transition-state theory on HSE06-D3(BJ)//r²SCAN+rVV10 run on Si(100)-(2×1), with one H on each dimer atom, reaction Si-H* + SiH3(NMe2) → Si-SiH3* + HNMe2 (ligand exchange on a hydrogen-ended surface), 1.18 nm² cell (remark: not checked against measurements) finished: log10(k_f/s⁻¹) at 300 °C starting from the adsorbed pre-reaction complex = 3.5, log10(k_f/s⁻¹) at 400 °C starting from the adsorbed pre-reaction complex = 4.7
transition-state theory on HSE06-D3(BJ)//r²SCAN+rVV10 run on Ge(100)-(2×1), with one SH and one H on each dimer, and every SH on the same side of the row, etch step (*Ge)2(*GeH)Ge(SH) + HF(g) + H2O(g) → (*Ge)2(*GeH)GeF + H2O(g) + H2S(g) (HF replacing SH, with H2O as the proton's relay), at a site where one Ge atom starts bonded to S at 2.26, Ge at 2.45, Ge at 2.46, Ge at 2.50 Å, 1.28 nm² cell (remark: r2SCAN+rVV10 missed its lab check on barriers; the products lie above the transition state) finished: log10 of the rate coefficient in s⁻¹ for crossing the activation barrier from the adsorbed state, 25 °C = -7.2, log10 of the rate coefficient in s⁻¹ for crossing the activation barrier from the adsorbed state, 250 °C = 0.8, log10 of the rate coefficient in s⁻¹ for crossing the activation barrier from the adsorbed state, 600 °C = 5.1